GaInSc2O6 [Cm, No. 8], Cm order with 57% unlike pairs / PBE (remark: doubtful: the cells may differ in a second way, such as a distortion that only some of them made, so their differences needn't come from the stated change) / configurational energy relative to the ordered Cm structure containing 29% unlike pairs: -32.07 meV/atom